DFT results

When CH₃Br adsorbed on the Si-terminated HfSi(210) surface (b < c < a) is calculated with rev-vdW-DF2 (remark: this method missed its lab check), the binding energy to the surface (negative if bound) is -0.87 eV and the formation energy relative to CH₄(g), HBr(g) and H₂(g) is -0.11 eV.
When F on O's site next to F on O's site in cubic Sc2O3 (Ia-3) (in its lowest form at each charge) is calculated with DD-r2SCAN (remark: the pair may not be bound; not checked against measurements), the relaxation volume of the defect with charge +2, electron chemical potential at the VBM is 2.8 Å³, the relaxation volume (charge state +2, electron reservoir at the CBM) is 5.4 Å³, the lower bound over defect orientations of the formation energy change per unit tensile biaxial strain in the (001) plane, charge +2, Fermi level at VBM is -45 meV/%, the (dE_f/dε_∥)_max over orientations, (001) biaxial strain, tension positive, q = +2, EF = E_VBM is -30 meV/%, the lowest slope of formation energy vs. tensile strain among defect orientations, uniaxial stress along [110], charge +2, Fermi level at the valence band maximum is -24 meV/% and the maximum strain derivative of the defect formation energy over orientations, uniaxial tension along [110], charge state +2, Fermi level at the VBM is -3 meV/%.
When the reaction AlH3(N(CH3)3)* → AlH3* + N(CH3)3* on Al/Ni-terminated NiAl(110) precovered with 0.6 iPr-amd per nm² (1.64 nm² cell, iPr-amd: N,N'-diisopropylacetamidinate) is calculated with harmonic transition-state theory on optB88-vdW//rev-vdW-DF2 (remark: the same calculation in rev-vdW-DF2 missed its lab check on clean surfaces' barriers; only an estimate, as no saddle converged; may be too fast, as any rise to the separated fragments isn't counted), the log10 of the rate constant of the forward reaction in s⁻¹ at 200 °C is 6.8, the log10 of the rate constant of the forward reaction in s⁻¹ at 300 °C is 7.9, the log10 of the rate constant of the forward reaction in s⁻¹ at 400 °C is 8.6 and the decadic logarithm of the reactive sticking coefficient at 300 °C in the absence of blocking by the layer is 0.0.
We ran r2SCAN meta-GGA on an O vacancy close to the o-Hf₀.₅Zr₀.₅O₂(100)/a-Al₂O₃ heterointerface (0.8 Å into the orthorhombic Hf0.5Zr0.5O2 from interface 1, total charge +1, reaction: H in the O vacancy → the vacancy + H on a nearby anion) (remark: one path at one site in one model; a higher saddle may be missing; the products have a lower arrangement; not checked against measurements) and found that its reverse reaction barrier is 0.58 eV.
We ran r2SCAN meta-GGA on an O atom (bonded to 1 In and 2 Zn; 3.65 Å from the defect) at interstitial H (charge -1; as a hydroxyl; nearest metals Zn at 2.4 Å, Ga at 2.6 Å, In at 2.7 Å, In at 2.8 Å and Ga at 3.0 Å) in amorphous In-Ga-Zn oxide (In:Ga:Zn = 2:3:1) (remark: not checked against measurements; a learned potential made the glass; it may ionize in a larger cell; metals trap two of the electrons, and in HSE06 such forms are almost never as stable as charge +1; without the cell's charged background, about 0.2 eV higher per unit of positive charge; with the core hole its sign may differ) and found that its O 1s BE shift (initial state only) vs. mean O BE of the defect-free film is -0.47 eV and its O 1s binding energy shift without final-state effects, relative to the same atom in the absence of the defect is 0.11 eV.
We ran r2SCAN on HSE06 geometries on a H–W defect pair (Hᵢ–W_Hf) in HfZrO₄ (Pc) (polar orthorhombic phase, Hf and Zr in alternate (001) planes, charge -2, spin 1/2, about C1 symmetry, nucleus: Zr with 7 O at 2.03 to 2.35 Å, 3.76 Å from the atom with the most spin) (remark: hardly checked against measurements for such a metal; the isotropic part lacks core polarization; in a test radical the isotropic part was over 25% off the all-electron value) and found that its anisotropic component (A∥ − A_iso)/2 of the ⁹¹Zr hyperfine tensor is -0.66 MHz.
When a Mg–Ga defect pair (Mg_Al–Ga_Al) in α-Al₂O₃ (R-3c) (charge +2, spin 3/2, about C1 symmetry, nucleus: Al with 6 O at 1.83 to 2.00 Å, 2.0 Å from the atom with the most spin) is calculated with PBEsol on HSE06 geometries, the ²⁷Al CQ is 5.23 MHz and the atomic spin population (Voronoi partitioning) is -0.012 electrons.
When a single Cr adatom on monolayer MoSe2 is calculated with transition-state theory on rev-vdW-DF2 with r2SCAN+rVV10's prefactor (remark: the same calculation in r2SCAN+rVV10 missed its lab check on barriers; a closer site of lower spin may have been missed), the hopping rate per path in the easiest direction at 25 °C is 8.9e+08 s⁻¹, the hopping rate per path in the easiest direction at 100 °C is 4.8e+09 s⁻¹, the hopping rate per path in the easiest direction at 250 °C is 3.3e+10 s⁻¹ and the hopping rate per path in the easiest direction at 400 °C is 9.7e+10 s⁻¹.
We ran r2SCAN+rVV10 on rescaled r2SCAN geometries on C at a vacancy trap on the Ni sublattice of NiSi₂ (Fm-3m) (C neighboring 4 Si, incl. Ni vacancy formation, μ_C from CH₄ with H₂ as product, μ_Ni from pure Ni) (remark: not checked against measurements) and found that its heat of solution without zero-point correction is 5.62 eV and its solution energy including r2SCAN zero-point energy is 5.07 eV.
We ran r2SCAN+rVV10//rev-vdW-DF2 on the reaction Ru(C6H6)(chd)* → Ru(cyclo[CH2CHCHCHCHCH])(C6H6)* + H* on Ru(10-15) precovered with 5.9 O per nm² (1.69 nm² cell, chd: 1,3-cyclohexadiene) (remark: the same calculation in rev-vdW-DF2 missed its lab check on clean surfaces' barriers; the barrier may be far too high, as the path may not begin at the reactant's lowest pose; the layer rearranges into a higher form than its reference, and a lower one may exist; the search may have missed a lower arrangement of the layer; the barrier may be too low, as DFT didn't follow the whole path) and found that its TS energy vs. gas-phase reactant is -3.03 eV.
We ran r2SCAN meta-GGA on Zr on Y's site next to interstitial O in cubic Y2O3 (Ia-3) (charge -1, C1 symmetry, atom: the defect's O, with 1 Zr, 3 Y and 6 O as neighbours) and found that its highest single-atom vibrational wavenumber with all other atoms frozen is 552 cm-1, its ν̃_E (intermediate-stiffness axis, all other atoms fixed) is 498 cm-1 and its ν̃_E (softest axis, all other atoms fixed) is 419 cm-1.
We ran rev-vdW-DF2 on the band of the antisymmetric Ir-C stretch of CH bonded to two C and Ir (mixed with the skeletal bend at CH bonded to two C and Ir; one mode per cell) at the reacting site after the step O-H* + Ir(MeCp)(chd) → O-Ir(chd)* + MeCpH (chd = 1,3-cyclohexadiene) on hydroxylated α-cristobalite SiO₂(101) (single silanols, 4.9 OH/nm²) (in-plane cell area of 1.6 nm²) (remark: the product may have lower forms) and found that its mean bond length ⟨r⟩ of the stretching bonds is 2.091 Å.
We ran r2SCAN on HSE06 geometries on a N–Ge defect pair (Nᵢ–Ge_Al) in 2H-AlN (charge +1, spin 1/2, about Cs symmetry, nucleus: Al with 4 N at 1.86 to 1.88 Å, 1.88 Å from the atom with the most spin) (remark: the isotropic part lacks core polarization) and found that its isotropic ²⁷Al HFCC is -18.0 MHz and its ²⁷Al dipolar hyperfine coupling b (A∥ = a_iso + 2b) is -0.36 MHz.
When [Ce(HPO₄)(H₂PO₄)(H₂O)₄] dissolved in water (pentagonal bipyramidal, doublet, ligand bound by 3 phosphoryl O, protonated at phosphoryl O ×3; ligand, in any protonation state: phosphate) is calculated with ωB97M-V/SMD//B3LYP-D4 with 12 explicit outer waters, the intrinsic atomic orbital charge summed over the explicit outer waters is 0.08 e.
When an Au atom dissolved interstitially in amorphous Ta₄N₅ (optimized from starting points in the largest free-volume pockets, avg. over sites) is calculated with r2SCAN meta-GGA (remark: this method missed its lab check; a learned potential made the glass; an estimate, as the glass settled further at some sites; single hops understate the barrier to diffusion), the dissolution energy at the saddle point of the lowest-barrier hop, relative to bulk Au is 3.45 eV.
When substitutional O solute on the P site at a coherent (111) twin boundary in GaP (F-43m) (polar rotation twin boundary, defect charge +1, with respect to the same defect in the bulk on the lower-energy side) is calculated with r2SCAN (VASP) (remark: not checked against measurements; uncertain by about 0.005 eV from the potential step across the fault), the E_seg (hexagonal stacking, 1.2 Å from the fault midplane toward the cation face) is -0.033 eV, the relative defect energy ΔE at a cubic (k) site 2.0 Å from the fault mid-plane towards the anion-polar face is 0.023 eV, the site energy ΔE in a cubic stacking environment, 4.3 Å from the centre of the planar defect towards the cation-terminated face is 0.013 eV, the relative defect energy ΔE at a cubic (k) site 5.1 Å from the fault mid-plane towards the anion-polar face is 0.001 eV and the site energy ΔE in a cubic stacking environment, 7.5 Å from the centre of the planar defect towards the cation-terminated face is 0.004 eV.
We ran r2SCAN on r2SCAN+rVV10 geometries on a free-standing (112) film of 8 cation layers cut from tetragonal (P42/nmc) ZrO2 (indexed on a 3.6 × 3.6 × 5.2 Å cell, with 1 HF taken up on each face per 37 Å² cell) (remark: not checked against measurements; the bare film is only metastable; it may have no barrier to the lower form; only metastable) and found that its adsorption energy per HF relative to the bare film (negative if favorable) is -2.754 eV.
We ran ωB97M-V/SMD//B3LYP-D4 on the oxidative attack of aqueous H₂O₂, together with NH₃, on the Ge–Si bond of the SiGe model cluster GeH(SiH₃)₂-SiH₃ (extra explicit H2O: 3, etchant: 1 M and preassociated, oxidation: multistep) (remark: this method missed its lab check; ωB97M-V's barriers for Ge and SiGe are far above those from measured etch rates) and found that its ΔG‡(25 °C, largest rise from reactants or any earlier minimum) is 77.7 kJ mol⁻¹ and its log10 of the reaction rate per bond in 1/s from the Eyring equation at 25 °C with the preassociated etchant complex at 1 M is -0.8.
When the band of the rock of CH3 bonded to Si (the highest in wavenumber of 3 such; 3 modes per cell) at the reacting site after the step SiMe3(NMe2) → SiMe3* + NMe2* on bare InAs(110) surface (in-plane cell area of 1.6 nm²) is calculated with rev-vdW-DF2 (remark: the product may have lower forms), the intensity-weighted mean harmonic frequency is 829 cm-1.
We ran HSE06 ΔSCF on a Si atom (bonded to 1 N at 1.76 Å and 3 Si at 2.35 to 2.47 Å; 1.3 Å from the defect's centre; 0.7 Å into the Si from the interface) at an O vacancy (charge 0; 0.5 Å into the amorphous Si2N2O from the interface) in a stack of Si2N2O on Si(001) (remark: atoms' shifts narrowly missed their lab check; one small model of the interface; the frozen core made Si's shifts 12% too large in test molecules) and found that its Si 2p BE shift vs. the same atom without the defect is -0.58 eV.
When a C atom (in C3H9OSi; bonded to 3 H and Si; C-Si 1.88 Å) of reacted SiMe3(OH) (split into C3H9OSi (on Hf) and H (on O)) on bare (-111) surface of monoclinic HfO₂ (adsorbed at an areal density of 0.76/nm²) is calculated with HSE06 ΔSCF on r2SCAN+rVV10 geometries (remark: not checked against measurements; other products may be lower), the core-level C 1s binding-energy shift (relative to C bonded to 3 H and Si in gaseous SiMe3(OH)) is -0.84 eV.
When a (V_O + 2H) defect near the interface of orthorhombic HfO₂(100) on an amorphous SiO₂ layer (depth into orthorhombic HfO₂ from interface 1: 0.3 Å) is calculated with TASK (remark: one site in one model; the same calculation in HSE06 missed its lab check), the trap level Et(+2/0) referenced to EV of orthorhombic HfO₂ is 3.57 eV.
We ran HSE06 hybrid DFT on interstitial carbon near the interface between Si₄O₅N₂ and Si(001) (0.7 Å into the Si from interface 2, bonded to 1 H + 3 Si at charge +2, bonded to 3 Si at charge -2) (remark: one site in one model; its rebonding leaves an atom further out short of a bond) and found that its net spin polarization N↑ − N↓ in charge state -1 is 1 Bohr magnetons, its d_min of the C atom (bond to Si, q = -1) is 1.783 Å, its IAO partial charge on C (charge state -1) is -1.15 e and its Hirshfeld spin population of the most spin-polarized atom, Si, charge state -1 is 0.50 Bohr magnetons.
We ran r2SCAN-D4//ωB97X-D3(BJ) on the gas-phase ligand exchange SnCl2 + Si(CH3)3(N(CH3)2) → Sn(N(CH3)2)Cl + SiCl(CH3)3 (remark: not checked against measurements) and found that its enthalpy change of the reaction at 298 K is 9.9 kJ mol⁻¹.